Simulation summary

N_O in the vicinity of the SiO2/Si3N4 heterointerface, d = 0.3 Å from interface 2 into a-SiO2, local coordination 2 × Si | hybrid DFT (HSE06) (remark: one site in one model; one charge is only metastable; this method missed its lab check; includes rebonding) | vertical charge transition level above the VBM of amorphous Si3N4 (charge +1 → 0): 4.33 eV | relaxation energy after the vertical transition from charge +1 to 0: 5.45 eV | ΔQ (+1/0): 11.3 amu^½ Å